{"formula": "Pd6Ti2HfZr3", "sg": "#65", "xc": "HSE06", "density of states N(E) averaged over approximately EF ± 0.4 eV [states/eV per atom]": 0.680, "mixing enthalpy with respect to P4/mmm ZrTiPd2 and P4/mmm ZrHfPd2 [meV/atom]": 2.603}
{"formula": "Ti4MoC4N", "sg": "R-3m", "case": "O substituting for N, 1 in 4", "xc": "r²SCAN", "density of states N(E) averaged over approximately EF ± 0.4 eV [states/eV per atom]": 0.352}
{"formula": "GaZnIr2", "sg": "#123", "case": "(110) facet, 10.6 Å thick", "xc": "vdW-DF-C09", "remark": "doubtful", "density of states N(E) averaged over approximately EF ± 0.2 eV [states/eV per atom]": 0.507}
{"formula": "AgMgRbTe2", "sg": "#119", "xc": "GGA-PBEsol", "remark": "without LO-TO splitting", "maximum zone-center phonon frequency (no LO-TO splitting) [cm^-1]": 254}
{"formula": "Au5Ta", "sg": "#123", "xc": "HLE17", "density of states N(E) averaged over approximately EF ± 0.2 eV [states/eV per atom]": 0.491}
{"formula": "HfTi4MoN6", "sg": "C2/m", "xc": "r²SCAN", "lattice parameter a [Å]": 10.09, "unit cell dimension b [Å]": 3.031, "unit-cell parameter c [Å]": 8.647, "density [g/cm^3]": 7.621, "average distance from each atom to its closest neighbor [Å]": 2.096, "conventional-cell β [degrees]": 115.0}
{"formula": "IrRh4", "sg": "R-3m", "case": "(10-11) surface, 6.9 Å film", "xc": "r²SCAN", "average distance from each atom to its closest neighbor [Å]": 2.595, "distance between the top and bottom atomic planes of the slab [Å]": 6.158, "minimum distance between any two atoms [Å]": 2.576}
{"formula": "InGa3Al2N6", "sg": "C2", "xc": "PET-OMAD-S (machine-learned potential)", "remark": "without LO-TO splitting", "maximum zone-center phonon frequency (no LO-TO splitting) [cm^-1]": 699}
{"formula": "FeCo5Al4", "sg": "P4/mmm", "case": "(110) surface, 4.0 Å film", "xc": "GGA-PBEsol", "surface formation energy [J/m2]": 2.48}
{"formula": "GaPt3", "case": "(101) slab, ≈9 Å thick, Pt → Pd substitution at the outermost Pt sites", "xc": "GGA-PBEsol", "average distance from each atom to its closest neighbor [Å]": 2.583, "vertical height h between the lowest and highest atoms [Å]": 6.963, "substituent–host NN distance in the slab [Å]": 2.565}
{"formula": "BiHgAs", "sg": "#156", "case": "neutral mercury vacancy (VHg), pure-element reservoirs, 27-atom supercell", "xc": "r²SCAN", "ΔEf [eV]": 0.15}
{"formula": "2H-cuprous aluminate", "case": "arsenic incorporated on the aluminum sublattice (AsAl), 1 out of 8", "xc": "GGA-PBEsol", "substitution energy E_sub [eV]": 6.87}
{"formula": "Bi2Pt2HfMg", "sg": "#122", "case": "(110) facet, 4.6 Å thick", "xc": "GGA-PBEsol", "ionization potential [eV]": 4.10}
{"formula": "GdO2", "sg": "C2/m", "xc": "HSE06", "remark": "doubtful: it includes the strain energy of another functional's geometry", "formation energy from the elements [eV/atom]": -2.95}
{"formula": "Ga3AlAs2Sb2", "sg": "P1", "xc": "r²SCAN", "lattice parameter a [Å]": 4.193, "unit cell dimension b [Å]": 7.241, "unit-cell parameter c [Å]": 7.258}
{"formula": "GaZr2N", "sg": "#160", "case": "neutral gallium vacancy (VGa), pure-element reservoirs, 28-atom supercell", "xc": "GGA-PBEsol", "ΔEf [eV]": 2.94}
{"formula": "MoTa", "sg": "#12", "case": "(100) facet, 7.9 Å thick", "xc": "r²SCAN", "average distance from each atom to its closest neighbor [Å]": 2.654, "distance between the top and bottom atomic planes of the slab [Å]": 6.423, "minimum distance between any two atoms [Å]": 2.603}
{"formula": "Ga2MoTa2", "sg": "#127", "xc": "r²SCAN", "density of states N(E) averaged over approximately EF ± 0.2 eV [states/eV per atom]": 0.270}
{"formula": "Li3Nb2VCo3Al3", "sg": "Cc", "xc": "PET-OMat-S (machine-learned potential)", "elastic Debye temperature θD [K]": 485.1}
{"formula": "CuAu3", "sg": "#139", "case": "(100) facet, 9.9 Å thick", "xc": "HSE12s", "calculated band gap [eV]": 0.00, "experimental value": "bulk CuAu3 (ordered L1_2, Pm-3m): band gap 0 eV (metallic, no gap)"}
{"formula": "TiVCrMn", "sg": "F-43m", "case": "(110) surface, 6.2 Å film", "xc": "LDA", "remark": "doubtful", "net spin moment [μ_B/atom]": 0.34}
{"formula": "In4Ni3", "sg": "#12", "case": "(001) facet, 14.7 Å thick", "xc": "r²SCAN", "density of states N(E) averaged over approximately EF ± 0.2 eV [states/eV per atom]": 0.550}
{"formula": "CuInSn", "sg": "R-3m", "case": "(11-20) surface, 6.7 Å film", "xc": "r²SCAN+SOC", "density of states N(E) averaged over approximately EF ± 0.2 eV [states/eV per atom]": 0.469}
{"formula": "La2GeI2", "sg": "#164", "case": "two-dimensional (2D) nanosheet, 2-layer slab", "xc": "HISS", "EA [eV]": 4.51}
{"formula": "La4Pt3Ni", "sg": "Pmm2", "case": "Pd substituting for Ni, 1 in 4", "xc": "HSE06", "density of states N(E) averaged over approximately EF ± 0.4 eV [states/eV per atom]": 0.636}
{"formula": "Al6Ni2CoRu3", "sg": "#38", "xc": "HSE06", "remark": "doubtful", "density of states N(E) averaged over approximately EF ± 0.4 eV [states/eV per atom]": 0.248}
{"formula": "ordered Ba0.5Sr0.25Ca0.25", "sg": "#216", "xc": "HSE12", "density of states N(E) averaged over approximately EF ± 0.4 eV [states/eV per atom]": 1.120}
{"formula": "Ag2Pd5Te", "sg": "#107", "case": "neutral silver vacancy (VAg), pure-element reservoirs, 32-atom supercell", "xc": "GGA-PBEsol", "ΔEf [eV]": 1.07}
{"formula": "Cu4CaP2", "sg": "#136", "case": "(001) facet, 5.6 Å thick", "xc": "BLYP", "density of states N(E) averaged over approximately EF ± 0.2 eV [states/eV per atom]": 0.292}
{"formula": "Sn2Si6C7Ge", "sg": "#8", "case": "neutral germanium-on-tin antisite (GeSn) (site 1 of 2), 32-site supercell", "xc": "r²SCAN", "average nearest-neighbor outward relaxation at the defect site [Å]": -0.126, "maximum host-atom displacement Δr_max [Å]": 0.163}
{"formula": "Cu3Au-type Pt3Mn", "xc": "LDA", "density of states N(E) averaged over approximately EF ± 0.2 eV [states/eV per atom]": 0.862, "⟨vF⟩ [10⁵ m/s]": 3.882, "spin polarisation of the electronic states near the Fermi level [%]": 31.75, "maximum atom-resolved spin moment [μB]": 3.579, "experimental value": "ordered moment 3.64 μB (Cu3Au type, for Mn)"}
{"formula": "VTiGe", "sg": "#129", "case": "(100) facet, 10.6 Å thick", "xc": "r²SCAN+rVV10", "density of states N(E) averaged over approximately EF ± 0.2 eV [states/eV per atom]": 0.837}